## half-Heusler TaIrGe
BEEF-vdW results
average volume per atom: 18.3 Å³/atom